Simulation summary

Compound	Space group	System	Theory	Electronic density of states near the Fermi level (within about 0.2 eV) [states/eV per atom]
Cu3Se2	R32, No. 155	+3.6% (0001) biaxial strain, out-of-plane dimension fixed	HSE	0.618
Al5BaNiPd	Imm2, No. 44	-	r²SCAN	0.308